An O atom (bonded to 2 In and 1 Ga; 2.34 Å from the defect) at interstitial H (charge -1; as H on metal; nearest metals In at 1.8 Å, Ga at 2.1 Å, In at 2.3 Å, Ga at 3.3 Å and In at 3.4 Å) in indium gallium oxide (amorphous, 1 In per 1 Ga) was studied in LAK on r2SCAN geometries (remark: such values missed their lab check; a learned potential made the glass; usually not the lowest form at this charge), where its ¹⁷O NMR quadrupolar coupling parameter C_Q equals 5.13 MHz.
H on O's site in hexagonal La2O3 in P-3m1 (on the 1a site with 6 La + 6 O neighbours at a mean 2.94 Å) was studied in DD-RSH-CAM (remark: a lower state may be missing; a further charge may be stable; this method missed its lab check), where its q_max (stable charge states) equals 1 e.
Within DD-PBE0 on HSE06 geometries, the Zn vacancy in monoclinic InGaZnO₄ in P2/m (Ga and Zn ordered in rows, charge +1, spin 1/2, about C1 symmetry, nucleus: Zn with 5 O at 1.95 to 2.21 Å, 2.87 Å from the atom with the most spin) (remark: the state is in doubt; the isotropic part lacks core polarization) is found to have a ⁶⁷Zn Fermi contact parameter a of -0.39 MHz and an axial component (A∥ − A_iso)/2 of the ⁶⁷Zn hyperfine tensor of 1.58 MHz.
The initial uptake of tricarbonyl(2,3-dimethylbutadiene)ruthenium after the inhibitor butanethiol (100 Pa; a layer with a one-molecule gap in each cell wherever it stays) on bare Cu(111) versus methylated amorphous SiO₂ (a model of SiOCH), with 2.8 Si-CH₃ and 1.4 OH per nm² (p_precursor = 10 Pa) was studied in transition-state theory on r2SCAN+rVV10 (no better than guessing on published processes) (remark: this method missed its lab check on sticking probabilities; first steps on ideal surfaces, not a film's selectivity; one patch of a glass that a learned potential made; the limits are for a further step that takes 1 s or no time; the slab may have a lower form; this approach missed its lab check on selectivity; uptake on Cu(111) is rough; uptake on SiOCH may be too low), where its lower bound on log10 of the ratio of uptake rates, Cu(111) to SiOCH, at 250 °C equals -17.3 and its upper limit of the common logarithm of the uptake rate on Cu(111) divided by that on SiOCH, 250 °C equals -14.3.
the conversion of adsorbed NiCl₂ and adsorbed hydrogen into adsorbed NiCl and adsorbed HCl on Ni/Si-terminated NiSi(111) was studied in rev-vdW-DF2 (remark: this method puts whole depositions too far uphill), where its reaction energy with each species adsorbed separately equals 1.14 eV.
Within one-shot HSE06 on r2SCAN+rVV10 orbitals and geometries, a vacuum-separated ZrO₂ (011) slab containing 10 cation layers and constructed from the monoclinic structure (space group P21/c) (unpassivated) (remark: not checked against measurements; the k-mesh can miss a band edge) is found to have an electron affinity from the bulk CBM, averaged over both surfaces of 1.70 eV.
Within LAK on r2SCAN geometries, an O atom (bonded to 4 In; 2.78 Å from the defect) at interstitial H (charge -1; as a hydroxyl; nearest metals In at 2.6 Å, In at 2.8 Å, In at 2.8 Å, In at 2.9 Å and Ga at 3.0 Å) in indium gallium oxide (amorphous, 3 In per 1 Ga) (remark: such values missed their lab check; a learned potential made the glass; the structure isn't a minimum in HSE06; it may ionize in a larger cell; metals trap two of the electrons, and in HSE06 such forms are almost never as stable as charge +1; includes a lasting rearrangement of the glass) is found to have a ¹⁷O NMR quadrupolar coupling parameter C_Q of 2.07 MHz.
an interstitial O2 molecule in amorphous In-Ga-Zn oxide (In:Ga:Zn = 1:3:2) (at a site beside a void where it rests at charge 0 as a triplet O2 molecule, with O bonded to no metal, and O bonded to no metal) was studied in HISS (remark: a learned potential made the glass; not checked against measurements, and a related check on crystals missed; one site in one model), where its effective electron–electron correlation energy U equals -0.68 eV.
Within ωB97M-V/SMD//B3LYP-D4, the solution-phase reaction H₂O₂ + SiH(OSiH₃)₃ → H₂O + Si(OH)(OSiH₃)₃ (solvent: water) (solutes in molecular (undissociated) form, 1 M in pure water, implicit solvation only) (remark: checked against only a few measurements) is found to have a ΔG_rxn at 25 °C of -442.8 kJ mol⁻¹ and a ΔE_elec of reaction of -461.3 kJ mol⁻¹.
The step along [010] on the (100) surface of Al in Fm-3m (unreconstructed, one layer high, from the vicinal (701) surface with terraces 14.1 Å wide) was studied in r2SCAN+rVV10 on rescaled PBEsol geometries (remark: such dipoles came out smaller than the few measured ones), where its step-edge dipole p_step per unit cell along the step (positive if the work function drops) equals 0.094 D.
The reaction Ru(EtCp)2 → C14H17Ru* + H* (by C-H scission; Ru(EtCp)2 = bis(ethylcyclopentadienyl)ruthenium) at a full inhibitor layer of ethanethiol (bound by EtSH → C2H5S* + ½ H2; 6.3 per nm²) on clean Ru(0001) (slab cell with a surface area of 1.57 nm²) was studied in optB88-vdW//r2SCAN+rVV10 (remark: not checked against measurements), where its reaction energy to the adsorbed products, relative to the separated reactants equals 1.62 eV.
the gas-phase reaction TaEt5 + HF → TaEt4F + C2H6 was studied in PBE0-D3(BJ), where its 298 K reaction enthalpy equals -213.2 kJ mol⁻¹ and its entropy change of the reaction at 298 K and 1 bar equals 35 J/(mol K).
Within rev-vdW-DF2, cubic Ir₂P in Fm3̄m is found to have a top of the phonon spectrum, neglecting LO/TO splitting of 420 cm-1, a zero-point energy of 0.037 eV atom⁻¹ and a phonon entropy at 298 K per mole of formula units of 93.9 J/(mol K).
Within ωB97M-V//r2SCAN+rVV10, the reaction O-H* + Ru(EtCp)2 → O-Ru(EtCp)* + EtCpH (Ru(EtCp)2 = bis(ethylcyclopentadienyl)ruthenium) at a full inhibitor layer of acetylacetone (enol) (bound by Hacac + OH* → C5H7O2* + H2O; 3.3 per nm²) on non-crystalline HfO₂ with 6.7 surface OH groups per square nanometer (slab cell with a surface area of 1.19 nm²) (remark: not checked against measurements; a surface atom is drawn up, over an unknown barrier; one patch of a glass that a learned potential made) is found to have a reaction energy to the adsorbed products, relative to the separated reactants of 3.63 eV and a ΔE_rxn (separated reactants → separated products) of 4.42 eV.
Within ωB97M-V//ωB97X-D3(BJ), gaseous BBr2 (name: boron dibromide) is found to have a change in cation energy upon geometry optimization from the neutral structure of -1.36 eV and an anion energy change on optimisation from the neutral molecule's geometry of -0.73 eV.
an O vacancy near the interface of amorphous HfO₂ on single-layer MoS₂ (a-HfO₂, distance to interface 1: 5.2 Å, site coordination: 4 Hf, E_F = E_VBM(ML MoS₂), reference: O₂ molecule) was studied in HSE06+D3(BJ) (remark: one site in one model; a nearby site is lower; a lower state of another sort isn't counted; not converged with the cell's size; a lower structure may be missing; not checked against measurements), where its formation energy (q = +2) equals 0.48 eV.